Computed values

At the Boltzmann equation in r2SCAN level, delta-SrSiO3 shows a proportion of κL due to wave-like phonon tunnelling at 300 K (Boltzmann equation, r2SCAN) of 12.87 %, a κL,max/κL,min (r2SCAN, 300 K) of 1.71, a minimum over directions of the r2SCAN lattice thermal conductivity (LTC) at 300 K of 1.84 W/(m·K), a r2SCAN average phonon linewidth-to-frequency ratio at 300 K of 2.2 % and an average lattice thermal conductivity at 300 K from the Boltzmann transport equation with r2SCAN of 2.43 W/(m·K).
At the Boltzmann equation in r2SCAN+rVV10 level, InGeSe3 (R-3) (temperature: 300) shows an average lattice thermal conductivity at 300 K from the Boltzmann transport equation with r2SCAN of 3.53 W/(m·K), a minimum over directions of the lattice thermal conductivity κl at 300 K from r2SCAN Boltzmann transport of 1.20 W/(m·K), a highest-to-lowest directional ratio of lattice thermal conductivity κl at 300 K obtained by solving the BTE with r2SCAN force constants of 3.92, a mean relative spectral width of the phonon modes at 300 K from Boltzmann transport theory at the r²SCAN level of 1.84 % and a proportion of κL due to wave-like phonon tunnelling at 300 K (Boltzmann equation, r2SCAN) of 3.29 %.
According to DFT-HSE06, Li2SnTeO6 (Pnn2) has a static dielectric constant ε0 of 14.5.
At the G0W0 from PBEsol level, hexagonal MgTi3 (P63/mmc) (start: PBEsol) shows an electron lifetime at 2 eV (G0W0 on PBEsol) of 2.99 fs, a PBEsol+G₀W₀ inelastic mean free path (IMFP) of 2 eV electrons of 0.5 nm, a hole lifetime at 2 eV (G0W0 on PBEsol) of 1.7 fs, a hole λ_inel (2 eV, G₀W₀ on PBEsol) of 0.5 nm and a PBEsol+G₀W₀ inelastic mean free path (IMFP) of 5 eV electrons of 0.3 nm.
According to DFT-r2SCAN, a tetragonal Nb4ZnSi(211) slab (P4/mcc) has an E_vac − EF of 4.24 eV.
At the DFT-r2SCAN level, tetragonal CuBe2GaTe4 (I-42m) shows a highest principal lattice thermal conductivity (LTC) at 300 K from an r2SCAN phonon BTE calculation of 20.95 W/(m·K).
According to DFT-r2SCAN, a tetragonal KGdS4(001) slab (P4/nbm) has a surface energy σ of 0.41 J m⁻².
At the Boltzmann equation in r2SCAN+U level, tetragonal Sr2CuWO6 (I4/m) shows a relative contribution of phonon coherences to the lattice thermal conductivity at 300 K (BTE, r2SCAN+U) of 16.89 % and a mean phonon Γ/ω at 300 K (r2SCAN+U BTE) of 4.23 %.
At the r2SCAN+U level, rhombohedral Mn2CrSbO6 (R3) (temperature: 300) (remark: without scattering by spins) shows a lattice thermal conductivity along the most conductive direction at 300 K (BTE, r2SCAN+U) of 10.61 W/(m·K), an average κL at 300 K without isotope scattering (r2SCAN+U, phonon BTE) of 9.39 W/(m·K), a BTE-calculated LTC along the a axis at 300 K using r2SCAN+U of 10.61 W/(m·K), a lattice thermal conductivity along the b axis at 300 K (BTE, r2SCAN+U) of 10.61 W/(m·K) and a c-axis lattice thermal conductivity at 300 K from the Boltzmann transport equation with r2SCAN+U of 6.89 W/(m·K).
At the DFT-HSE06 level, tetragonal Y2O2Se (I4/mmm) shows a theoretical minimum direct energy gap of 3.49 eV.
At the TASK level, K2LiInAs2 (Cmce) shows a theoretical difference between the minimum direct gap and the fundamental gap with the TASK functional of 0.03 eV.
At the DFT-r2SCAN level, a trigonal CaBe2P2(10-11) slab (P-3m1) shows an ionization potential of 3.90 eV.
At the DFT-r2SCAN level, SrPtSn3 (I4mm) shows a net magnetic moment μ of 0.00 Bohr magnetons per atom.
At the DFT-r2SCAN level, tetragonal MgCdZn2S4 (I-42m) shows a formation energy of -1.09 eV/atom.
At the r2SCAN+rVV10 level, sulvanite-type Cu3VTe4 shows a ρ_calc of 6.25 g/cm³, an E_hull (compound itself excluded from the hull) of -26 meV atom⁻¹ and an E_coh of 3.69 eV/atom.
At the DFT-r2SCAN level, trigonal RbLiTiF6 (P312) shows a ρ_calc of 2.96 g/cm³, an E_hull (compound itself excluded from the hull) of 14 meV atom⁻¹ and an E_coh of 4.87 eV/atom.
At the r2SCAN+rVV10 level, tetragonal Hg4BeIn2Te8 (I-4m2) shows a volume of 32.8 A^3/atom.
At the isotropic Eliashberg theory in r2SCAN level, Cu6Zn2Ge (P-1) shows an isotropic Eliashberg Tc of 0.0 K.
At the DFT-r2SCAN level, CsCl-type CoAl shows a net magnetic moment μ of 0.00 Bohr magnetons per atom.
According to DFT-r2SCAN, rhombohedral Y2Ti2Co15 (R-3m) has a bulk modulus B of 155 GPa.
According to DFT-r2SCAN, 1:2 ordered perovskite Ba3MgNb2O9 has a net magnetic moment μ of 0.00 Bohr magnetons per atom.
According to DFT-r2SCAN, monoclinic CaLaCrTiO6 (Pc) has a volume of 11.5 A^3/atom.
At the r2SCAN+rVV10 level, MgAgAs-type ScAuSn shows a bulk modulus B of 105 GPa.
At the DFT-r2SCAN level, tetragonal Ta3Nb2 (I4/mmm) shows a net magnetic moment μ of 0.00 Bohr magnetons per atom.